Computed values

compound  case  theory  remark  shortest distance from the molecule's F to the surface's Si [Å]  height of the precursor's Mo above the undisturbed layer's top heavy atom [Å]  net Bader charge of the adsorbed molecule [e]
amorphous SiO2 surface bearing 4.1 OH groups per nm²  MoF6 adsorbed on a full inhibitor layer of ethanol (bound by EtOH + OH* → C2H5O* + H2O; 3.4 per nm²), 1.45 nm² cell  r²SCAN+rVV10  one patch of a glass that a learned potential made; the slab has a lower form  3.23  0.2  -0.05